Computed values

## Al3W2Hf4C3 (C2/c)
DFT-r2SCAN results
mean Bader charge (Hf): 1.56 e
mean Bader charge (W): 0.14 e
mean Bader charge (Al): -0.23 e
mean Bader charge (C): -1.95 e

## MnCuNa2I6 (R3)
r2SCAN+U+rVV10 results
mean Bader charge (Na): 0.86 e
mean Bader charge (Cu): 0.48 e
mean Bader charge (Mn): 1.21 e
mean Bader charge (I): -0.57 e

## Au2Ag2Cu3 (C2/m)
DFT-r2SCAN results
mean Bader charge (Cu): 0.23 e
mean Bader charge (Ag): 0.10 e
mean Bader charge (Au): -0.45 e

## Ba2PuTcO6 (Fm-3m)
r2SCAN+U results
mean Bader charge (Ba): 1.58 e
mean Bader charge (Pu): 2.37 e
mean Bader charge (Tc): 2.11 e
mean Bader charge (O): -1.28 e

## Ag6SbAsS6 (R3)
DFT-r2SCAN results
mean Bader charge (Ag): 0.41 e
mean Bader charge (Sb): 1.15 e
mean Bader charge (As): 0.81 e
mean Bader charge (S): -0.73 e

## ScYAsTe (R3m)
r2SCAN+rVV10 results
mean Bader charge (Y): 1.66 e
mean Bader charge (Sc): 1.63 e
mean Bader charge (As): -1.93 e
mean Bader charge (Te): -1.35 e

## Ga12FeY4 (Im-3m)
DFT-r2SCAN results
mean Bader charge (Y): 1.54 e
mean Bader charge (Fe): -0.09 e
mean Bader charge (Ga): -0.51 e

## BiCaNaO3 (C2/c)
DFT-r2SCAN results
mean Bader charge (Na): 0.86 e
mean Bader charge (Ca): 1.55 e
mean Bader charge (Bi): 1.77 e
mean Bader charge (O): -1.39 e

## Cu2IrBa (R3m)
DFT-r2SCAN results
mean Bader charge (Ba): 1.25 e
mean Bader charge (Ir): -1.06 e
mean Bader charge (Cu): -0.09 e

## Cu3HfSi2 (C2/m)
DFT-r2SCAN results
mean Bader charge (Hf): 1.66 e
mean Bader charge (Cu): -0.22 e
mean Bader charge (Si): -0.50 e

## La2Co2Si2C (C2/m)
DFT-r2SCAN results
mean Bader charge (La): 1.51 e
mean Bader charge (Co): -0.34 e
mean Bader charge (Si): -0.56 e
mean Bader charge (C): -1.23 e

## GaCoTeO6 (C2/c)
r2SCAN+U results
mean Bader charge (Co): 1.83 e
mean Bader charge (Ga): 2.02 e
mean Bader charge (Te): 3.43 e
mean Bader charge (O): -1.21 e

## Li2Ba2CeS5 (C2/m)
DFT-r2SCAN results
mean Bader charge (Li): 0.88 e
mean Bader charge (Ba): 1.50 e
mean Bader charge (Ce): 1.95 e
mean Bader charge (S): -1.34 e

## UO2(O2)·4H2O (C2/c)
r2SCAN+rVV10 results
mean Bader charge (U): 3.05 e
mean Bader charge (O): -1.03 e
mean Bader charge (H): 0.64 e

## CaH2Cl6 (C2/c)
r2SCAN+rVV10 results
mean Bader charge (Ca): 1.61 e
mean Bader charge (H): 0.39 e
mean Bader charge (Cl): -0.40 e

## In6Ni4Ba (I-42m)
DFT-r2SCAN results
mean Bader charge (Ba): 1.07 e
mean Bader charge (Ni): -0.50 e
mean Bader charge (In): 0.15 e